formula  symmetry  functional  result
Sr2Si3O8  P21/c, #14  r2SCAN  self-trapped hole level depth 2.86 eV; self-trapped hole (STH) binding energy 1.28 eV; STH level depth on oxygen 2.86 eV
NaMgAlH6 (sodium magnesium aluminum hydride)  P-31c, #163  r2SCAN  self-trapped hole level depth 2.00 eV; self-trapped hole (STH) binding energy 0.63 eV
CaBi2O6 (calcium bismuth oxide)  P-31m, #162  r2SCAN  self-trapped hole level depth 1.46 eV; self-trapped hole (STH) binding energy 0.51 eV
(H3O)2(NO2)(NO3)3  P21  r2SCAN+rVV10  self-trapped hole level depth 3.32 eV; self-trapped hole (STH) binding energy 1.47 eV
V2O5 (vanadium oxide)  C2/m, #12  r2SCAN+rVV10  self-trapped hole level depth 1.04 eV; self-trapped hole (STH) binding energy 0.32 eV
Na6(BO4)(BO3)  P21, #4  r2SCAN  self-trapped hole level depth 3.26 eV; self-trapped hole (STH) binding energy 1.49 eV
Li15CuAl16O32 (lithium copper aluminum oxide)  P2, #3  r2SCAN  self-trapped hole level depth 2.19 eV; self-trapped hole (STH) binding energy 1.13 eV
Bi25VO40 (bismuth vanadium oxide)  C2, #5  r2SCAN  self-trapped hole level depth 1.86 eV; self-trapped hole (STH) binding energy 0.94 eV
SiTeS  P21/c, #14  r2SCAN+rVV10  self-trapped hole level depth 0.72 eV; self-trapped hole (STH) binding energy 0.20 eV
Cs2GeCl4  Fmm2  r2SCAN+rVV10  self-trapped hole level depth 1.14 eV; self-trapped hole (STH) binding energy 0.04 eV
ZrTa2O7  Pnna  r2SCAN  self-trapped hole level depth 1.70 eV; self-trapped hole (STH) binding energy 0.52 eV
K2(NO2)(NO3)  Pmn21, #31  r2SCAN  self-trapped hole level depth 3.19 eV; self-trapped hole (STH) binding energy 1.56 eV
Bi2Si2O7  C2/m, #12  r2SCAN  self-trapped hole level depth 1.01 eV; self-trapped hole (STH) binding energy 0.24 eV
ScSbO3  R3m, #160  r2SCAN  self-trapped hole level depth 1.90 eV; self-trapped hole (STH) binding energy 0.46 eV
Ba6Ga10Al2O23(O2)  P1, #1  r2SCAN  self-trapped hole level depth 3.14 eV; self-trapped hole (STH) binding energy 1.52 eV
C5H6O2N2  Ibam  r2SCAN+rVV10  self-trapped hole level depth 0.67 eV; self-trapped hole (STH) binding energy 0.26 eV
N2O4  P21/c  r2SCAN+rVV10  self-trapped hole level depth 1.93 eV; self-trapped hole (STH) binding energy 0.67 eV
(N2O)(CF4)2(PF5)5  R3m  r2SCAN+rVV10  self-trapped hole level depth 1.88 eV; self-trapped hole (STH) binding energy 0.60 eV
MgZnO2  P2/m  r2SCAN  self-trapped hole level depth 1.44 eV; self-trapped hole (STH) binding energy 0.42 eV
ferroelectric orthorhombic HfO2  -  r2SCAN  self-trapped hole level depth 1.63 eV; self-trapped hole (STH) binding energy 0.57 eV
KTiO2(OH)·H2O  P1, #1  r2SCAN  self-trapped hole level depth 2.37 eV; self-trapped hole (STH) binding energy 1.06 eV; STH level depth on oxygen 2.37 eV
Ba4Al6O12(O2)  Cmc21, #36  r2SCAN  self-trapped hole level depth 2.53 eV; self-trapped hole (STH) binding energy 1.21 eV; STH level depth on oxygen 2.53 eV
Sr4Ce4O11(O2)  Pm, #6  r2SCAN  self-trapped hole level depth 1.93 eV; self-trapped hole (STH) binding energy 0.78 eV
Cs2AgAlF6 (cesium silver aluminum fluoride)  Fm-3m, #225  r2SCAN  self-trapped hole level depth 3.93 eV; self-trapped hole (STH) binding energy 1.84 eV